ωB97X-D3(BJ) gives gaseous Cr(CO)5(PH3)⁺ (doublet, cation of: pentacarbonyl(phosphine)chromium) a largest ∠C–Cr–P of 178 °.